Computed values

| crystal | space group | case | theory | remark | result |
|---|---|---|---|---|---|
| Cu4IrTi | F-43m | - | OFR2 | - | density of states within about 0.2 eV of the Fermi energy 0.790 states/eV per atom |
| Cu2Bi | P63/mmc | - | LDA (VWN) | - | density of states within about 0.2 eV of the Fermi energy 0.392 states/eV per atom |
| NbS3SeSn2Te2 | Cm | - | LDA | - | density of states within about 0.2 eV of the Fermi energy 0.357 states/eV per atom |
| V2MnRu3 | P4/mmm | - | WC | not the ground state | density of states within about 0.2 eV of the Fermi energy 0.818 states/eV per atom; spin polarisation near the Fermi level 23.14 %; highest spin moment of any atom 3.276 μ_B |
| VRh | Cmmm | -0.75% uniaxial strain along [010] | LDA | - | density of states within about 0.2 eV of the Fermi energy 0.824 states/eV per atom; avg. Fermi velocity v_F 2.643 10⁵ m/s |
| C3Hf5SiTa | P3m1 | - | r2SCAN-L | - | density of states within about 0.2 eV of the Fermi energy 0.455 states/eV per atom |
| AsGaInSb | P3m1 | with the lattice vectors of InGaPSb | PBEsol | - | density of states within about 0.2 eV of the Fermi energy 0.131 states/eV per atom |
| CuF3Tl | Pm-3m | - | r2SCAN+rVV10 | - | density of states within about 0.2 eV of the Fermi energy 0.204 states/eV per atom; spin polarisation near the Fermi level -100 %; highest spin moment of any atom 0.776 μ_B |
| MgRu4Ti3 | R-3m | biaxially strained by +1% in the (0001) plane | PBEsol | - | density of states within about 0.2 eV of the Fermi energy 0.648 states/eV per atom; strain energy E_s 2.602 meV/atom; mean in-plane stress (negative in compression) 3.042 GPa |
| Pt2SSe5Ti | P3m1 | - | LDA | - | density of states within about 0.2 eV of the Fermi energy 0.200 states/eV per atom |
| PtSe6SnTi | R3 | with the lattice vectors of TiSnPtS6 | LDA | - | density of states within about 0.2 eV of the Fermi energy 0.260 states/eV per atom |
| AlMoNiTa | F-43m | - | r2SCAN+rVV10 | - | density of states within about 0.2 eV of the Fermi energy 0.344 states/eV per atom; avg. Fermi velocity v_F 2.261 10⁵ m/s |
| Al5Cu2NiRu2 | Cm | - | vdW-DF | - | density of states within about 0.2 eV of the Fermi energy 0.419 states/eV per atom |
| GeHfRu | P-6m2 | - | LDA | - | density of states within about 0.2 eV of the Fermi energy 0.654 states/eV per atom; avg. Fermi velocity v_F 4.663 10⁵ m/s |
| CaFeSc2Se6 | R-3 | - | PBEsol | - | density of states within about 0.2 eV of the Fermi energy 0.583 states/eV per atom; spin polarisation near the Fermi level -67.09 %; highest spin moment of any atom 1.447 μ_B |
| Sr4Ni3Sb | Pmm2 | - | MS1 | - | density of states within about 0.2 eV of the Fermi energy 0.596 states/eV per atom |
| TiCo | Pnma | - | optB88-vdW | - | density of states within about 0.2 eV of the Fermi energy 0.833 states/eV per atom |
| CoCu4In3 | P3m1 | - | r2SCAN | - | density of states within about 0.2 eV of the Fermi energy 0.440 states/eV per atom; spin polarisation near the Fermi level -32.46 %; highest spin moment of any atom 2.037 μ_B |
| Co3GeO4 | I-42m | - | TM | - | density of states within about 0.2 eV of the Fermi energy 0.316 states/eV per atom; spin polarisation near the Fermi level -83.92 %; highest spin moment of any atom 2.283 μ_B |
| Mo3Ta4 | C2/m | biaxially strained by -0.5% in the (001) plane | r2SCAN | - | density of states within about 0.2 eV of the Fermi energy 0.690 states/eV per atom; strain energy E_s 1.080 meV/atom; mean in-plane stress (negative in compression) -1.844 GPa |
| rutile O2V | P42/mnm | applied [110]–[001] shear of +1.5% | vdW-DF | - | density of states within about 0.2 eV of the Fermi energy 0.504 states/eV per atom; spin polarisation near the Fermi level 98.97 %; highest spin moment of any atom 1.023 μ_B |
| Fe4Al3Ge | P4/mmm | - | TM | - | density of states within about 0.2 eV of the Fermi energy 0.921 states/eV per atom; spin polarisation near the Fermi level -57.73 %; highest spin moment of any atom 0.709 μ_B |
| Al3EuMg | I-4m2 | - | r2SCAN+SOC | - | density of states within about 0.2 eV of the Fermi energy 0.760 states/eV per atom; highest spin moment of any atom 6.470 μ_B; magnitude of the largest atomic orbital magnetic moment 0.341 μ_B |
| Cu4PdSr | P-6m2 | - | AM05 | doubtful: the k-mesh, or the interpolation on it, may be too coarse | density of states within about 0.2 eV of the Fermi energy 0.296 states/eV per atom |
| SnTe2 | P63mc | uniaxial [0001] strain of -1.5% | LDA | - | density of states within about 0.2 eV of the Fermi energy 0.500 states/eV per atom |
| A15 Cr3Rh | - | - | r2SCAN | - | density of states within about 0.2 eV of the Fermi energy 1.485 states/eV per atom |
| Hf3Sn | Pm-3n | - | WC | - | density of states within about 0.2 eV of the Fermi energy 1.218 states/eV per atom |
| Au7Ni2 | P-31m | -0.5% uniaxial strain along [1-100] | HSE06 | - | density of states within about 0.2 eV of the Fermi energy 0.386 states/eV per atom; strain energy E_s 0.150 meV/atom; applied uniaxial stress (σ > 0 for tension) -0.543 GPa |
| P4Pb3Pd | I-42m | - | PBEsol | - | density of states within about 0.2 eV of the Fermi energy 0.249 states/eV per atom |
| Sn3SiC | Ima2 | at 4 GPa | r2SCAN | doubtful | density of states within about 0.2 eV of the Fermi energy 0.282 states/eV per atom |
| BaMn2Si2 | I4/mmm | - | optB86b-vdW | - | density of states within about 0.2 eV of the Fermi energy 0.803 states/eV per atom; highest spin moment of any atom 2.482 μ_B |
| MoTa5 | Cmmm | pressurized to 8 GPa | PBEsol | - | density of states within about 0.2 eV of the Fermi energy 1.075 states/eV per atom |